Calculations on an In atom (neighbours O at 2.08, 2.15, 2.18, 2.27 and 2.34 Å; H at 1.88 Å; nearest metal Ga at 2.97 Å; 1.88 Å from the defect) at interstitial H (charge -1; as H on metal; nearest metals In at 1.9 Å, In at 2.1 Å, In at 2.8 Å, In at 2.8 Å and Zn at 2.9 Å) in low-density amorphous InGaZnO4 (4.75 g/cm³) with r²SCAN ΔSCF (remark: not checked against measurements; a learned potential made the glass; the structure isn't a minimum in HSE06; usually not the lowest form at this charge; without the cell's charged background, about 0.2 eV higher per unit of positive charge) yield an In 3d core-level shift (CLS) from the mean In binding energy in the pristine film of 0.03 eV.